P2S3 [P-1], sheet, 2 layers by DFT (LDA) -> calculated E_gap 1.82 eV
indium gallium phosphide InGa3P4 [Cm, #8] by DFT-PBEsol -> hole eff. mass (directional harmonic avg.) 0.200 mₑ
lead tin sulfide PbSnS2 [Amm2, #38], (010) surface plane, film 10.3 angstroms in thickness by rev-vdW-DF2 -> valence band maximum below the vacuum level 5.07 eV
indium nitride InN [F-43m, #216], (110) surface plane, film 7.1 angstroms in thickness by PBE+D4 -> calculated direct gap E_g,dir 0.685 eV; vs lab value: bulk InN (zincblende, F-43m): band gap = 0.61 eV (direct)
Ga3As2Sb [I-4m2], (100) surface, 8.2 Å film by DFT-PBE -> EA 3.95 eV
strontium hafnium ruthenium oxide Sr2HfRuO6 [C2/m, #12], La(Sr), site fraction 1/8 by DFT-r2SCAN -> density of electronic states g(E) within roughly 0.4 eV on either side of the Fermi level 0.245 states/eV per atom, spin polarisation in the vicinity of the Fermi level -98.13 %, cell spin magnetic moment 7 μB, largest on-site spin moment 1.049 μB
aluminum tantalum oxide AlTaO4, (001)-oriented film, thickness ~10 Å, Se replacing the outermost O atoms by HSEsol -> valence band maximum below the vacuum level 6.59 eV
Co3Ge2Se2 [R-3m] by DFT-PBEsol -> formation enthalpy -0.14 eV/atom